formula; symmetry; functional; hull distance [meV/atom]; mass density [g/cm³]
MgCoFeO4; P4122; r2SCAN+U; 20; 4.87